First-principles data

BPt3Sc (space group Cmm2, No. 35) / DFT (PBEsol) / heat of formation -0.85 eV per atom
LaMg2N4Nb (space group I-42m, No. 121) / HSE06 hybrid DFT / calculated E_g 3.67 eV
GeRu2Ti (space group P4/mmm, No. 123) / r2SCAN+rVV10 / volume 13.8 Å³ per atom
C3Nb2Ti (space group I41/amd, No. 141), (100) facet / r2SCAN meta-GGA / WF 3.64 eV